DFT results

| Formula | Space group | System | Method | Result |
|---|---|---|---|---|
| SrCuSeF | P4/nmm | +2% uniaxial strain along [110] | HSE06 | frequency of the lowest Γ-point optical mode (negative values denote imaginary frequencies) 57.02 cm-1 |
| Rb2CaMgF6 | Fm-3m | - | PBEsol | frequency of the lowest Γ-point optical mode (negative values denote imaginary frequencies) 71.18 cm-1; orientationally averaged electronic relative permittivity εr,∞ 2.232; zero-frequency electronic refractive index (directional average) 1.494; birefringence (ne − no) 0.000 |
| SSiZr3 | Cmcm | - | MACE-MPA-0 (machine-learned potential) | frequency of the lowest Γ-point optical mode (negative values denote imaginary frequencies) 83.02 cm-1 |
| gallium aluminum indium nitride Ga2AlIn2N5 | R3m | - | PET-OMat-S (machine-learned potential) | frequency of the lowest Γ-point optical mode (negative values denote imaginary frequencies) 61.74 cm-1 |
| gold gallium aluminum antimonide AuGa2AlSb4 | C2/m | - | PBEsol | frequency of the lowest Γ-point optical mode (negative values denote imaginary frequencies) 44.56 cm-1 |
| HgScAu2Si2 | P-6m2 | +4.5% biaxial strain in the (0001) plane | r2SCAN | frequency of the lowest Γ-point optical mode (negative values denote imaginary frequencies) 40.32 cm-1 |
| Y-Au compound YAu4 | I4/mmm | - | r2SCAN | frequency of the lowest Γ-point optical mode (negative values denote imaginary frequencies) -27.27 cm-1 |
| zinc bismuth chloride ZnBiCl | Cmcm | - | rVV10 | frequency of the lowest Γ-point optical mode (negative values denote imaginary frequencies) 12.49 cm-1 |
| Sr-Ni-Ag-Ga compound SrNiAgGa | R3m | at the lattice parameters of SrNiCuGa | HSE06 | frequency of the lowest Γ-point optical mode (negative values denote imaginary frequencies) 91.15 cm-1 |
| Ag-Ir-Cu compound Ag4IrCu | I422 | - | PBEsol | frequency of the lowest Γ-point optical mode (negative values denote imaginary frequencies) 39.77 cm-1 |
| HfTa3Nb4 | P4/mmm | - | PBEsol | frequency of the lowest Γ-point optical mode (negative values denote imaginary frequencies) 80.55 cm-1; phonon-limited basal-plane resistivity at 300 K 27.77 μΩ-cm; phonon-limited resistivity along the c axis at 300 K 29.99 μΩ-cm; electron-phonon coupling constant λ 1.524; electronic MFP λe (T = 300 K) 1.760 nm |
| Ba2ScHfO6 | Fm-3m | - | LDA | frequency of the lowest Γ-point optical mode (negative values denote imaginary frequencies) 57.44 cm-1 |
| Na-Zn compound Na4Zn | I4/mmm | - | HSE06 | frequency of the lowest Γ-point optical mode (negative values denote imaginary frequencies) 50.80 cm-1 |
| lithium bismuth chloride LiBiCl6 | P312 | - | r2SCAN | frequency of the lowest Γ-point optical mode (negative values denote imaginary frequencies) 54.91 cm-1 |
| Y-In compound Y2In | P63/mmc | +2.4% strain applied along the [1-100] axis | PET-OMat-S (machine-learned potential) | frequency of the lowest Γ-point optical mode (negative values denote imaginary frequencies) 62.36 cm-1 |
| ordered PbGe0.75Sn0.25 | P3m1 | - | r2SCAN | frequency of the lowest Γ-point optical mode (negative values denote imaginary frequencies) 14.58 cm-1 |
| lanthanum gold zinc silicide La2AuZnSi2 | P-6m2 | - | r2SCAN | frequency of the lowest Γ-point optical mode (negative values denote imaginary frequencies) 51.73 cm-1 |
| Ca2Li3 | P-3m1 | - | WC | frequency of the lowest Γ-point optical mode (negative values denote imaginary frequencies) 93.88 cm-1 |
| Co-Ni compound CoNi2 | I4/mmm | - | PBEsol | frequency of the lowest Γ-point optical mode (negative values denote imaginary frequencies) 192.6 cm-1 |
| CV2 | P-3m1 | under +3.6% shear between [0001] and [1-100] | GFN1-xTB (tight binding) | frequency of the lowest Γ-point optical mode (negative values denote imaginary frequencies) 148.2 cm-1 |
| BeCu2S3SeSn | P1 | - | PBEsol | frequency of the lowest Γ-point optical mode (negative values denote imaginary frequencies) 72.29 cm-1 |
| Cd2HfO4 | C2/m | - | PBEsol | frequency of the lowest Γ-point optical mode (negative values denote imaginary frequencies) 52.49 cm-1; orientationally averaged electronic relative permittivity εr,∞ 5.148; zero-frequency electronic refractive index (directional average) 2.269 |
| zirconium ditelluride | R-3m | - | rVV10 | frequency of the lowest Γ-point optical mode (negative values denote imaginary frequencies) 94.10 cm-1 |
| Ti-Ga compound Ti5Ga | Cmmm | - | HSE06 | frequency of the lowest Γ-point optical mode (negative values denote imaginary frequencies) 157.7 cm-1 |